Simulation summary

Formula & Case & Functional & Remark & Result \\
\hline
the reaction cyclo[C(CHCH2)CHCHCHCH]* → cyclo[C(CHCH)CHCHCHCH]* + H* on Ru(10-11) & - & r2SCAN+rVV10//rev-vdW-DF2 & not checked against measurements & reaction energy relative to isolated adsorbed species, without coadsorbate interactions -0.37 eV \\
otherwise adsorbate-free GaN(10-10) surface & reaction H* + H* → H2(g) (recombinative desorption) at two top atoms that surface each other across a trough (Ga-H and N-H), 1.32 nm² surface cell & rev-vdW-DF2//r2SCAN+rVV10 & not checked against measurements & ΔE_rxn (separated products) 1.29 eV; ΔE_rxn (adsorbed products, before desorption) 1.18 eV; desorption energy of the volatile product 0.11 eV \\